PET-OMat-S+D3(BJ) (machine-learned potential) run on ordered In₀.₂₅Ga₀.₇₅N (#160), [0001]–[11̄00] shear strain: +1.5% finished: energy relative to the unstrained cell = 0.669 meV/atom, shear stress = 1.139 GPa
DFT-PBEsol run on Cs₃Ag₂I (#123), uniaxial strain ε = +3% along [100] finished: energy relative to the unstrained cell = 1.646 meV/atom, uniaxial stress, positive in tension = 0.436 GPa
DFT-PBEsol run on KGaGeO₄ (#82), uniaxial strain ε = -2% along [110] finished: energy relative to the unstrained cell = 1.339 meV/atom, uniaxial stress, positive in tension = -1.204 GPa
DFT-PBEsol run on In₂Ga₅P₆Sb (#160), under biaxial strain of +0.75% in the (0001) plane finished: energy relative to the unstrained cell = 1.051 meV/atom, mean in-plane stress, positive in tension = 1.080 GPa
rev-vdW-DF2 run on ordered Hg₀.₄Zn₀.₆Te (#119), under biaxial strain of -1.5% in the (001) plane finished: energy relative to the unstrained cell = 2.161 meV/atom, mean in-plane stress, positive in tension = -0.736 GPa
MACE-MPA-0 (machine-learned potential) run on Y₄SnTe₄ (#12), under biaxial strain of +1.5% in the (100) plane finished: energy relative to the unstrained cell = 3.096 meV/atom, mean in-plane stress, positive in tension = 0.982 GPa
PET-OMat-S (machine-learned potential) run on Rh₄NiCu₅ (#156), (0001) plane strained biaxially by +1%, remaining dimensions unchanged finished: energy relative to the unstrained cell = 3.388 meV/atom, mean in-plane stress, positive in tension = 4.066 GPa
MACE-MPA-0+D3(BJ) (machine-learned potential) run on Cu₂SiSe₃ (#9), under biaxial strain of +1.5% in the (010) plane finished: energy relative to the unstrained cell = 3.066 meV/atom, mean in-plane stress, positive in tension = 1.606 GPa
PET-OMat-S (machine-learned potential) run on Zr2FeIr2CoAl2 (P-4m2), +1% uniaxial strain along [001] finished: energy relative to the unstrained cell = 0.786 meV/atom, uniaxial stress, positive in tension = 1.652 GPa
MS0 run on Ca₂AuO₂Cl (#166), under biaxial strain of +2% in the (0001) plane finished: energy relative to the unstrained cell = 5.550 meV/atom, mean in-plane stress, positive in tension = 2.378 GPa
DFT-PBEsol run on SrO₂ (strontium dioxide) (#139), uniaxial strain ε = -2% along [100] finished: energy relative to the unstrained cell = 2.518 meV/atom, uniaxial stress, positive in tension = -2.968 GPa
PET-MAD-S 1.6 (machine-learned potential) run on CsNaCd₂Sb₂ (#164), uniaxial strain ε = -1.5% along [11̄00] finished: energy relative to the unstrained cell = 0.910 meV/atom, uniaxial stress, positive in tension = -0.652 GPa